Calculated properties

rev-vdW-DF2 gives Sc substituting for one Si atom at a depth of 0.4 Å in Si-terminated ZrSi<sub>2</sub>(021) (axes c < a < b) (remark: run without spin, though it may be magnetic) a Sc height above the topmost atoms of the clean surface of 0.11 Å, a displacement Δr of Sc from its nominal lattice site of 0.62 Å, a nearest Sc–Si separation of 2.72 Å, a nearest Sc–Zr separation of 2.97 Å, a net charge on scandium (Bader partitioning) of 1.06 e and a maximum displacement of the host atoms of 0.21 Å.